DFT results

* monoclinic NiZr<sub>2</sub>Ge (space group P2<sub>1</sub>/m): r2SCAN meta-GGA reflectivity for light of wavelength 450 nm 43 %, reflectivity for light of wavelength 550 nm 43 %, reflectivity for light of wavelength 633 nm 49 %, reflectivity for light of wavelength 650 nm 49 %
* orthorhombic Al<sub>5</sub>Cu<sub>4</sub>La<sub>2</sub> (space group Fmmm): r2SCAN meta-GGA reflectivity for light of wavelength 450 nm 57 %, reflectivity for light of wavelength 550 nm 59 %, reflectivity for light of wavelength 633 nm 59 %, reflectivity for light of wavelength 650 nm 59 %
* rhombohedral AuTi5N4 (space group R-3m, #166): r2SCAN meta-GGA reflectivity for light of wavelength 450 nm 49 %, reflectivity for light of wavelength 550 nm 58 %, reflectivity for light of wavelength 633 nm 68 %, reflectivity for light of wavelength 650 nm 70 %
* Ca4Ir (space group I41/amd): r2SCAN meta-GGA reflectivity for light of wavelength 450 nm 45 %, reflectivity for light of wavelength 550 nm 46 %, reflectivity for light of wavelength 633 nm 59 %, reflectivity for light of wavelength 650 nm 60 %
* orthorhombic Ga<sub>4</sub>NiCoSc<sub>2</sub> (space group Amm2): r2SCAN meta-GGA reflectivity for light of wavelength 450 nm 49 %, reflectivity for light of wavelength 550 nm 50 %, reflectivity for light of wavelength 633 nm 54 %, reflectivity for light of wavelength 650 nm 55 %
* monoclinic Ni<sub>7</sub>La<sub>3</sub>Ge<sub>4</sub> (space group C2/m): r2SCAN meta-GGA reflectivity for light of wavelength 450 nm 48 %, reflectivity for light of wavelength 550 nm 53 %, reflectivity for light of wavelength 633 nm 57 %, reflectivity for light of wavelength 650 nm 57 %
* Y6AgS4 (space group Cmcm): r2SCAN meta-GGA reflectivity for light of wavelength 450 nm 32 %, reflectivity for light of wavelength 550 nm 48 %, reflectivity for light of wavelength 633 nm 59 %, reflectivity for light of wavelength 650 nm 60 %
* tetragonal AuRu<sub>2</sub>La<sub>3</sub> (space group P4/mmm): r2SCAN meta-GGA reflectivity for light of wavelength 450 nm 56 %, reflectivity for light of wavelength 550 nm 55 %, reflectivity for light of wavelength 633 nm 54 %, reflectivity for light of wavelength 650 nm 55 %
* Ba2Zn5Si (space group Cmcm): r2SCAN meta-GGA reflectivity for light of wavelength 450 nm 49 %, reflectivity for light of wavelength 550 nm 58 %, reflectivity for light of wavelength 633 nm 66 %, reflectivity for light of wavelength 650 nm 66 %
* Mg2Pd2Zn3 (space group C2/m): r2SCAN meta-GGA reflectivity for light of wavelength 450 nm 55 %, reflectivity for light of wavelength 550 nm 58 %, reflectivity for light of wavelength 633 nm 62 %, reflectivity for light of wavelength 650 nm 62 %
* hexagonal In<sub>3</sub>AgCu<sub>2</sub>La<sub>3</sub> (space group P-62m): r2SCAN meta-GGA reflectivity for light of wavelength 450 nm 55 %, reflectivity for light of wavelength 550 nm 61 %, reflectivity for light of wavelength 633 nm 59 %, reflectivity for light of wavelength 650 nm 58 %
* orthorhombic TaSi (space group Immm): r2SCAN meta-GGA reflectivity for light of wavelength 450 nm 48 %, reflectivity for light of wavelength 550 nm 50 %, reflectivity for light of wavelength 633 nm 53 %, reflectivity for light of wavelength 650 nm 53 %
* tetragonal ordered Mg<sub>2</sub>In<sub>2.5</sub>Al<sub>0.5</sub> (space group P4/mmm): r2SCAN meta-GGA reflectivity for light of wavelength 450 nm 86 %, reflectivity for light of wavelength 550 nm 88 %, reflectivity for light of wavelength 633 nm 87 %, reflectivity for light of wavelength 650 nm 86 %
* tetragonal Sn<sub>5</sub>AuP<sub>4</sub> (space group I4/mmm): r2SCAN meta-GGA reflectivity for light of wavelength 450 nm 70 %, reflectivity for light of wavelength 550 nm 68 %, reflectivity for light of wavelength 633 nm 70 %, reflectivity for light of wavelength 650 nm 70 %
* tetragonal Rh<sub>5</sub>HfMg<sub>2</sub>B<sub>2</sub> (space group P4/mbm): r2SCAN meta-GGA reflectivity for light of wavelength 450 nm 45 %, reflectivity for light of wavelength 550 nm 48 %, reflectivity for light of wavelength 633 nm 49 %, reflectivity for light of wavelength 650 nm 49 %
* Pd3PtB (space group Imma): r2SCAN meta-GGA reflectivity for light of wavelength 450 nm 51 %, reflectivity for light of wavelength 550 nm 59 %, reflectivity for light of wavelength 633 nm 63 %, reflectivity for light of wavelength 650 nm 64 %
* Sc6SiS5 (space group C2/m): r2SCAN meta-GGA reflectivity for light of wavelength 450 nm 31 %, reflectivity for light of wavelength 550 nm 28 %, reflectivity for light of wavelength 633 nm 19 %, reflectivity for light of wavelength 650 nm 18 %
* hexagonal AuIr<sub>2</sub>Mg<sub>3</sub>La<sub>3</sub> (space group P-62m): r2SCAN meta-GGA reflectivity for light of wavelength 450 nm 54 %, reflectivity for light of wavelength 550 nm 55 %, reflectivity for light of wavelength 633 nm 58 %, reflectivity for light of wavelength 650 nm 59 %
* orthorhombic Ga<sub>2</sub>RhTi (space group Cmcm): r2SCAN meta-GGA reflectivity for light of wavelength 450 nm 49 %, reflectivity for light of wavelength 550 nm 49 %, reflectivity for light of wavelength 633 nm 54 %, reflectivity for light of wavelength 650 nm 54 %
* tetragonal PdSr<sub>4</sub> (space group I4/mmm): r²SCAN+rVV10 reflectivity for light of wavelength 450 nm 50 %, reflectivity for light of wavelength 550 nm 68 %, reflectivity for light of wavelength 633 nm 68 %, reflectivity for light of wavelength 650 nm 67 %
* SrPdGa (space group P63/mmc): r2SCAN meta-GGA reflectivity for light of wavelength 450 nm 61 %, reflectivity for light of wavelength 550 nm 64 %, reflectivity for light of wavelength 633 nm 60 %, reflectivity for light of wavelength 650 nm 60 %
* orthorhombic Ag<sub>6</sub>Mg<sub>5</sub>Sc (space group Immm): r2SCAN meta-GGA reflectivity for light of wavelength 450 nm 74 %, reflectivity for light of wavelength 550 nm 74 %, reflectivity for light of wavelength 633 nm 73 %, reflectivity for light of wavelength 650 nm 74 %
* cubic Ni<sub>4</sub>MgSc (space group F-43m): r2SCAN meta-GGA reflectivity for light of wavelength 450 nm 46 %, reflectivity for light of wavelength 550 nm 59 %, reflectivity for light of wavelength 633 nm 67 %, reflectivity for light of wavelength 650 nm 69 %
* orthorhombic ZnLa<sub>4</sub>Te<sub>3</sub> (space group Cmmm): r²SCAN+rVV10 reflectivity for light of wavelength 450 nm 23 %, reflectivity for light of wavelength 550 nm 21 %, reflectivity for light of wavelength 633 nm 33 %, reflectivity for light of wavelength 650 nm 36 %